According to full matrix elements in PBEsol, on HSE06's bands, Cd3BeTe4 in I-42m (carriers: electrons) has an electron mobility calculated with full electron–phonon matrix elements of 940 cm2/V·s.
According to r2SCAN+U, rhombohedral CaVO2 in R-3m, No. 166 has a shear elastic modulus of 98 GPa and a Young's modulus (Y) of 240 GPa.